At the r2SCAN level, P in place of Si at the coincidence-lattice heterointerface of C54 TiSi2(001) and N-terminated TiN(111) (on Si site 2.5 Å from the interface plane, solute coverage 1 atom/1.38 nm², coincidence of 7:19 surface cells, twist angle 4.2°, in-plane strain in TiN of -3.1% and -3.6%, axes ordered a < b < c) (remark: not checked against measurements; an idealized interface, with no sites tried inside the TiN; may depend strongly on the coverage) shows a segregation energy from a substitutional site in bulk TiSi2 (negative if bound) of -0.08 eV.